Simulation summary

At the DFT (PBE) level, the (110) surface of InGa (Pm-3m) (15.0 Å film) (remark: doubtful) shows an electronic density of states near the Fermi level (within about 0.2 eV) of 0.393 states/eV per atom.
According to rev-vdW-DF2, a (110) slab of CoFe (roughly 8 angstroms thick) has an electronic density of states near the Fermi level (within about 0.2 eV) of 0.734 states/eV per atom, a spin polarisation near the Fermi level of -58.70 % and a maximum local spin moment of 2.848 μB.
At the DFT (PBEsol) level, the (001) surface plane of pyrite-type CuS2 (8.6 Å slab) shows an electronic density of states near the Fermi level (within about 0.2 eV) of 0.570 states/eV per atom.
At the DFT-LDA level, Hg2AsI (R3m) shows an electronic density of states near the Fermi level (within about 0.2 eV) of 0.099 states/eV per atom.
According to DFT (PBEsol), a (010) slab of HfNi (roughly 15 angstroms thick) has an electronic density of states near the Fermi level (within about 0.2 eV) of 0.737 states/eV per atom.
At the DFT (PBE) level, rock salt NbC shows an electronic density of states near the Fermi level (within about 0.2 eV) of 0.363 states/eV per atom and a Fermi velocity averaged over the Fermi surface of 8.174 10⁵ m/s.
According to DFT (PBEsol), the (010) surface plane of PtPdGeSi (P21/m, No. 11) (5.4 Å slab) has an electronic density of states near the Fermi level (within about 0.2 eV) of 0.463 states/eV per atom.
According to r²SCAN+D4, the (11-20) surface plane of ordered CdS0.6Se0.4 (R-3m, No. 166) (5.9 Å slab) has an electronic density of states near the Fermi level (within about 0.2 eV) of 0.282 states/eV per atom.
At the PBE+SOC level, the (110) surface plane of B2 ScAg (Pm-3m, No. 221) (12.0 Å slab) shows an electronic density of states near the Fermi level (within about 0.2 eV) of 0.959 states/eV per atom.
At the DFT (PBE) level, the (110) surface plane of Ti3MoCo2 (Fmm2, No. 42) (4.3 Å slab) shows an electronic density of states near the Fermi level (within about 0.2 eV) of 1.206 states/eV per atom.
At the WC level, Zr2Fe (I4/mcm) shows an electronic density of states near the Fermi level (within about 0.2 eV) of 0.998 states/eV per atom.
At the DFT (PBE) level, the (311) surface plane of Cu (Fm-3m, No. 225) (14.0 Å slab) shows an electronic density of states near the Fermi level (within about 0.2 eV) of 0.286 states/eV per atom.
At the DFT (PBE) level, FeSb2 (Pnnm, No. 58) shows an electronic density of states near the Fermi level (within about 0.2 eV) of 0.796 states/eV per atom, a spin polarisation near the Fermi level of -66.49 % and a maximum local spin moment of 1.106 μB.
At the DFT (PBE) level, the (0001) surface of TiW2 (P-3m1) (16.5 Å film) shows an electronic density of states near the Fermi level (within about 0.2 eV) of 1.001 states/eV per atom.
At the DFT-LDA level, the (110) surface plane of IrRhAl2 (P4/mmm, No. 123) (10.5 Å slab) shows an electronic density of states near the Fermi level (within about 0.2 eV) of 0.382 states/eV per atom.
At the WC level, the (010) surface of MoMn (Cmmm) (12.7 Å film) (remark: doubtful) shows an electronic density of states near the Fermi level (within about 0.2 eV) of 1.084 states/eV per atom, a spin polarisation near the Fermi level of 28.17 % and a maximum local spin moment of 2.343 μB.